With DFT-r2SCAN, we obtain for Ni₂TiSi₂ (I4/mmm) (non-spin-polarized) a shear modulus of elasticity of 69 GPa and a Young modulus of 183 GPa.